AuAsH$_4$ (space group Cmmm) (at 4.5 GPa) was studied in PBE+D3(BJ), where its theoretical band gap equals 0.00 eV.